Computed values

adsorbate-free wurtzite-type ZnO(10-10), surface O atom (bonded to 4 Zn; 0.2 Å below the adsorbate-free surface's top heavy atom) beside reacted SiH2I2 (split into H2ISi (on O and Zn) and I (on Zn)), θ = 0.75 nm⁻² | r2SCAN ΔSCF on r2SCAN+rVV10 geometries (remark: its lab check passed, but had no case like this; other products may be lower) | core-level O 1s binding energy (from the vacuum level of the adsorbate-free surface, calibrated to one measured line) 534.95 eV | core-level O 1s binding-energy shift (relative to the substrate's own line) -0.52 eV | initial-state part of the O 1s shift (relative to the substrate's own line) -0.58 eV | final-state (screening) part of the O 1s shift (relative to the substrate's own line) 0.06 eV
rutile tin(IV) oxide, Mo-for-Sn substitution, charge +1, spin 1/2, about D2h symmetry, nucleus: Mo with 6 O at 1.94 to 1.99 Å, part of the defect and with the most spin | PBEsol on HSE06 geometries (remark: not checked against measurements; the sign means little, as η is near 1) | quadrupole coupling eQVzz/h of ⁹⁵Mo -3.21 MHz
Si2H6* dissociation into SiH3SiH2* and H* on the Si-terminated (112) surface of tetragonal MoSi2 with 5.6 preadsorbed I atoms per nm², cell cross-section 1.24 nm^2 | harmonic transition-state theory on RPBE//rev-vdW-DF2 (remark: the surface itself rearranges; the barrier may be far too high, as the path may not begin at the reactant's lowest pose; the layer rearranges into a higher form than its reference, and a lower one may exist; the search may have missed a lower arrangement of the layer; the reactant is unbound in this method, so this means little) | log10 of the forward rate constant in s⁻¹ (200 °C) -5.6 | log10 of the forward rate constant in s⁻¹ (300 °C) -2.7 | log10 of the forward rate constant in s⁻¹ (400 °C) -0.6
regular O atom near the interface of SiO2 on 4H-SiC(1-100), 2.0 Å into the amorphous SiO2 from interface 1, total charge +1, reaction: among the atoms of H in a bond of the channel, a step that breaks C-H and forms O-H | r2SCAN (remark: one path at one site in one model; a more direct path may be much lower; the products have a lower arrangement; not checked against measurements) | reverse barrier 1.42 eV